First-principles data

When perovskite-phase PbTiO3 with Zr occupying 4 of the Ti sites in 8 formula units (single SQS cell, no applied stress, space group Cc, pseudocubic a ≤ b ≤ c, one domain, 0 K, clamped lattice) is calculated with r2SCAN+rVV10 with PBEsol's Born charges and ε∞ (remark: this method missed its lab check; a very soft mode makes the permittivity uncertain along one axis; the cell is polar, so this may be a frozen ferroelectric's response), the lowest principal value of the static dielectric constant κ is 36.8, the intermediate principal static relative permittivity is 111 and the largest principal static dielectric constant is 215.
When a near-interface Si dangling bond (three N neighbours) with an extra H, Si3N4 on GaN(1-100) (5.0 Å from interface 2 on the amorphous Si3N4 side) is calculated with HISS (remark: one site in one model; a lower structure may be missing; not checked against measurements), the binding energy relative to an isolated H atom with the Fermi level at the conduction band minimum of GaN (positive = bound) is 3.64 eV.